Calculated properties

[r²SCAN+rVV10] Cs2Pb2O3 (space group Cmcm): magnetic moment per atom = 0.00 μB/atom